GGA-PBE run on tetragonal tantalum diarsenide [I4/mmm] finished: calculated band gap = 0.00 eV
HSE03 run on trigonal C1 Cr1 Hf1 N1 [P3m1] (remark: not the ground state) finished: calculated band gap = 0.00 eV
GW (G₀W₀@PBE) run on Y2TaNbO8 [P1], 1 + 1 superlattice finished: calculated band gap = 4.29 eV
HSE06@PBE run on orthorhombic Al1 Ga1 In1 N3 [Pmm2], periodic 1/1 multilayer finished: calculated band gap = 2.12 eV
PBE+D3(BJ) run on Al2AsP [R3m], 1 + 1 superlattice finished: calculated band gap = 1.35 eV
GGA-PBEsol run on indium monoselenide, 2D slab, bilayer, 180° twist, Se on top of In finished: calculated band gap = 1.03 eV
LDA run on Br1 Cl1 Ni1, 2D slab, bilayer, 180° twist, Cl on top of Ni (remark: doubtful: the gap is so narrow that the bands may be crossed or inverted) finished: calculated band gap = 0.04 eV
SCAN run on orthorhombic N4 Nb2 Ta1 V1 [Pmm2], periodic 1/1 multilayer finished: calculated band gap = 0.00 eV
r²SCAN run on hexagonal Ag3 Au3 In1 Sn1 [P-6m2], periodic 3/3 multilayer finished: calculated band gap = 0.00 eV
rev-vdW-DF2 run on tungsten ditelluride, 2D slab, two stacked monolayers, same orientation, tellurium over hollow sites finished: calculated band gap = 1.05 eV
WC run on monoclinic ordered In0.25Ga0.5Al0.25As [Pm] (remark: doubtful: the gap is so narrow that the bands may be crossed or inverted) finished: calculated band gap = 0.12 eV
PW91 run on trigonal Al1 Ga1 O1 Si1 [P3m1] finished: calculated band gap = 0.00 eV
PBE0@PBE run on tetragonal ordered Sn0.5Ge0.5Se0.25S0.25Te0.5 [P4mm], periodic 1/1 multilayer (remark: doubtful: the step to a band edge, which was taken from another method's bands, may not hold here) finished: calculated band gap = 0.60 eV
WC run on trigonal Bi1 F2 La1 Te2 [P3m1], periodic 1/1 multilayer finished: calculated band gap = 0.89 eV
r²SCAN run on AgPt [P4/mmm], 1 + 1 superlattice finished: calculated band gap = 0.00 eV
vdW-DF2 run on hexagonal In1 Sc2 [P63/mmc] finished: calculated band gap = 0.00 eV
HSE run on monoclinic ordered Sn0.5Ge0.5Te0.5Se0.5 [Cm], periodic 4/4 multilayer finished: calculated band gap = 0.29 eV
LDA run on trigonal Cr1 Hf2 N4 Ti1 [P-3m1], periodic 1/1 multilayer finished: calculated band gap = 0.00 eV
WC run on cubic scandium nitride [Fm-3m] finished: calculated band gap = 0.00 eV; vs experimental value: band gap = 0.9 eV
HSE06@PBE run on orthorhombic Br1 Cl1 Cs1 I1 Sn1 [Pmmm], periodic 2/2 multilayer finished: calculated band gap = 1.87 eV
HSE run on MoTe2, sheet, two layers, parallel, Te over a hollow finished: calculated band gap = 1.50 eV
revPBE+D3(BJ) run on tetragonal strontium digallide [I41/amd] finished: calculated band gap = 0.00 eV
LDA run on trigonal ordered Sn0.5Ge0.5SSe0.75Te0.25 [P3m1], periodic 2/2 multilayer finished: calculated band gap = 0.00 eV
mBJ run on orthorhombic ordered Zr0.5Hf0.5O2 [Cmmm] finished: calculated band gap = 4.54 eV
GGA-PBE run on tetragonal ordered PbZr0.5Ti0.5O3 [P4mm], periodic 2/2 multilayer finished: calculated band gap = 1.80 eV
HSE06@PBE run on germanium selenide, 2D slab finished: calculated band gap = 2.99 eV
GW (G₀W₀@PBE) run on B1 silver chloride finished: calculated band gap = 2.14 eV; vs experimental value: band gap = 3.2 eV (298 K)
LDA (VWN) run on TiCoPtAl [Pmmm] finished: calculated band gap = 0.00 eV
r²SCAN run on indium monosulfide, 2D slab finished: calculated band gap = 2.37 eV
HSE06@PBE run on HfZrPd2Sn2 [P-4m2], 1 + 1 superlattice finished: calculated band gap = 0.49 eV
PBE+D3(BJ) run on BaCaAl4Pb2Si2 [P3m1], 1 + 1 superlattice finished: calculated band gap = 0.00 eV
rev-vdW-DF2 run on PdBr2 [C2/c] finished: calculated band gap = 0.47 eV